First-principles data

PBEsol predicts that randomly distributed Ta_Cu substitutional defects in copper (No. 225) (N_defects/N_sites = 2.9/100) has a minimum interatomic distance r_min for Ta-Ta pairs of 2.63 Å, a minimum interatomic distance r_min for Ta-Cu pairs of 2.53 Å and a minimum interatomic distance r_min for Cu-Cu pairs of 2.46 Å.